{"compound": "RuPt", "space_group": "R-3m", "system": "Ag substitutional on Ru (Ag_Ru), biaxial ε∥ = +1% in (0001) ({111} in cubic indices), 1/16 substitution", "method": "DFT-PBEsol", "substitution energy E_sub [eV]": 0.33}